{"formula": "V3Mo2 (11-20)", "sg": "R-3m, #166", "case": "slab thickness = 4.2 Å", "xc": "DFT-HSE06", "remark": "doubtful: it includes the strain energy of another functional's geometry", "surface energy γ [J/m2]": 3.0}
{"formula": "Cs2SnZn2Te4", "sg": "P-1, #2", "case": "neutral V_Zn, 27-atom cell, chemical potentials of the pure elements", "xc": "PET-OMAD-S (machine-learned potential)", "E_f [eV]": 1.1}